DFT results

Q: What does PBEsol give for orthorhombic Ca₂Ga₂O₅ (space group Ima2) (ε_biax = -2% in the (001) plane)?
A: The effective mass of electrons is 0.33 mₑ.

Task: estimate the r²SCAN result for tetragonal B₇N₂P₅ (space group I-4m2).
Answer: effective mass of electrons 0.32 mₑ

Q: What does vdW-DF2 give for cubic CSe₂ (space group Pa-3) (pressurized to 1.5 GPa)?
A: The effective mass of electrons is 1.76 mₑ.

Task: estimate the r²SCAN result for Cs3Na6SbAs2O12 (space group I222) (+3% shear strain between [010] and [001]).
Answer: effective mass of electrons 0.53 mₑ